DFT results

Ca3CdO4 (Pmmm) by DD-r2SCANH => calculated min. direct gap 5.083 eV